When orthorhombic Zn2RhHf [No. 35] is calculated with HSE12, the density of states within about 0.4 eV of the Fermi level is 0.359 states/eV per atom.
We ran DFT-PBEsol on aluminum at the zinc position (Al_Zn) in hexagonal SnZnBa [No. 194] (1-in-8 replacement) and found that its substitution energy is 0.1 eV.
When cubic AgNi4S8 [No. 216] is calculated with DFT-PBEsol, the volume is 17 Å³/atom.
When the (0001) face of hexagonal Al3Zn4 [No. 176] (slab thickness = 9.2 Å) is calculated with HSEsol, the work function is 3.9 eV.
We ran DFT-HSE06 on the (101) face of tetragonal Ga5PtRh4 [No. 123] (slab thickness = 8.6 Å) and found that its theoretical band gap is 0.0 eV.
We ran optPBE-vdW on aluminum at the scandium position (Al_Sc) (6-fold site) in rhombohedral Sc7Cl12 [No. 148] (1-in-14 replacement) and found that its density of states within about 0.4 eV of the Fermi level is 0.729 states/eV per atom.
We ran DFT-r2SCAN on ruthenium at the aluminum position (Ru_Al) (4-fold site) in brownmillerite Al2Ca2O5 (1-in-8 replacement) (remark: doubtful) and found that its largest spin moment on one atom is 1.730 μB.
We ran DFT-PBEsol on monoclinic V2Ti2SiC2 [No. 12] and found that its density of states within about 0.4 eV of the Fermi level is 0.627 states/eV per atom.
When aluminum at the gallium position (Al_Ga) in tetragonal GaPdZr2 [No. 123] (dopant: Al, 12.5%) is calculated with DFT-HSE06, the density of states within about 0.4 eV of the Fermi level is 0.616 states/eV per atom.
When the (0001) face of hexagonal Co3Ti [No. 194] (slab thickness = 10.3 Å) is calculated with DFT-PBEsol, the net moment is 0.7 μB/atom.
We ran DFT-r2SCAN on rhombohedral ordered Sc0.25In0.5Al0.25N [No. 166] and found that its lattice constant a is 3.174 Å and its lattice constant c is 31.04 Å.
We ran PBEsol+DMFT on tetragonal GaNiFe2 [No. 139] and found that its largest lasting moment of a d shell in the paramagnet is 1.742 μB and its largest instantaneous moment of a d shell is 2.300 μB.
When the (010) surface of Ti6TaIn5 [Cmmm] (19.7 Å film) is calculated with r²SCAN+D3(BJ), the density of states within about 0.2 eV of the Fermi level is 0.965 states/eV per atom.
We ran DFT-PBEsol on the (10-10) face of hexagonal InCu2Ba [No. 194] (slab thickness = 3.9 Å) and found that its surface energy is 1.0 J/m2.
We ran DFT-HSE06 on neutral boron in an interstitial position (B_i) in orthorhombic Zr5CN4 [No. 71] (30 atoms/cell) and found that its density of states within about 0.4 eV of the Fermi level is 0.240 states/eV per atom.
We ran DFT-PBEsol on the (10-10) face of rhombohedral Zn3Sc4Si [No. 166] (slab thickness = 5.4 Å) and found that its density of states within about 0.2 eV of the Fermi level is 1.042 states/eV per atom.
When AgCl [P42/mnm] is calculated with HISS, the theoretical smallest direct gap is 3.253 eV. When AgCl (phase not stated) is measured, the smallest direct gap is 5.46 eV (4.2 K, exciton peak plus binding energy, optical absorption).
When the (010) face of monoclinic ordered Ga0.4Al0.6As [No. 8] (slab thickness = 6.0 Å) is calculated with HSE03, the theoretical band gap is 0.8 eV.
When the (001) face of orthorhombic PdScP [No. 62] (slab thickness = 3.7 Å) is calculated with DFT (LDA), the ionization energy is 4.0 eV.
We ran N12 on a (100) film of K2NaScF6 (about 12 Å thick, with Br for the outermost F) and found that its ionization energy is 6.9 eV.
When nitrogen at the sulfur position (N_S) in monoclinic Nb3S [No. 5] (1-in-8 replacement) is calculated with N12 (remark: doubtful: it includes the strain energy of another functional's geometry), the substitution energy is 1.8 eV.
When Hf5S7Se3 [Cm] is calculated with HISS, the theoretical smallest direct gap is 2.059 eV and the hole mass (harmonic mean over directions) is 0.469 m_e.
We ran DFT-r2SCAN on SrZn2P2 [I4/mmm] and found that its lattice constant a is 3.924 Å and its lattice constant c is 13.00 Å.
We ran r²SCAN+D3(BJ) on iodine at the selenium position (I_Se) in triclinic MoNbS3Se [No. 1] (1-in-6 replacement) and found that its density of states within about 0.4 eV of the Fermi level is 0.459 states/eV per atom.
We ran DFT-HSE06 on a (001)-oriented film of NiTi3 (thickness of about 8 Å, with substitution of the outermost Ni by Fe) and found that its density of states within about 0.2 eV of the Fermi level is 0.727 states/eV per atom.
When the neutral boron vacancy (V_B) in hexagonal ZnMg2BN3 [No. 194] (42-atom supercell, elemental reference states) is calculated with DFT-PBEsol, the defect formation energy is 5.3 eV.
When orthorhombic AlGa2P2As [No. 25] is calculated with DFT-HSE06, the theoretical widest gap near the Fermi level is 1.958 eV and the theoretical gap between filled and empty levels is 1.958 eV.
When Na substituting for Sr in Sr2RuRhO6 [R-3] (1 in 6) is calculated with DFT-r2SCAN, the density of states within about 0.4 eV of the Fermi level is 0.392 states/eV per atom, the spin polarisation near the Fermi level is -5.99 %, the net spin moment of the cell is 9.762 μB and the largest spin moment on one atom is 1.814 μB.
We ran r²SCAN+D3(BJ)-ATM on the (110) face of orthorhombic AgScSrSSe2 [No. 63] (slab thickness = 11.5 Å) and found that its ionization energy is 5.1 eV.
When Co5Se8 [F-43m] is calculated with DFT-PBEsol, the Poisson's ratio (Hill average) is 0.301, the longitudinal speed of sound in a polycrystal is 4.144 km/s, the transverse speed of sound in a polycrystal is 2.212 km/s and the elastic Debye temperature is 284.1 K.
When Sn5Pb3Se8 [Cm] is calculated with rev-vdW-DF2, the volume is 28 Å³/atom.
We ran DFT-r2SCAN on Ni4Al [Imma] and found that its net moment is 0.3 μB/atom.